{"compound": "AuCuNi", "space_group": "Cmcm", "method": "r2SCAN meta-GGA", "mean atoms-in-molecules (AIM) basin volume for Ni [Å³]": 11.0, "mean atoms-in-molecules (AIM) basin volume for Cu [Å³]": 10.9, "mean atoms-in-molecules (AIM) basin volume for Au [Å³]": 17.6}
{"compound": "CoNbTe2", "space_group": "Cmce", "method": "r2SCAN+rVV10", "mean atoms-in-molecules (AIM) basin volume for Co [Å³]": 12.4, "mean atoms-in-molecules (AIM) basin volume for Nb [Å³]": 14.7, "mean atoms-in-molecules (AIM) basin volume for Te [Å³]": 31.9}
{"compound": "BiRu2Sc6", "space_group": "Immm", "method": "r2SCAN meta-GGA", "mean atoms-in-molecules (AIM) basin volume for Sc [Å³]": 14.8, "mean atoms-in-molecules (AIM) basin volume for Ru [Å³]": 32.9, "mean atoms-in-molecules (AIM) basin volume for Bi [Å³]": 41.8}
{"compound": "C9H18F3O3STe2", "space_group": "P-1", "method": "r2SCAN+rVV10", "mean atoms-in-molecules (AIM) basin volume for C [Å³]": 8.5, "mean atoms-in-molecules (AIM) basin volume for H [Å³]": 6.7, "mean atoms-in-molecules (AIM) basin volume for O [Å³]": 18.6, "mean atoms-in-molecules (AIM) basin volume for Te [Å³]": 31.8, "mean atoms-in-molecules (AIM) basin volume for S [Å³]": 4.9, "mean atoms-in-molecules (AIM) basin volume for F [Å³]": 15.1}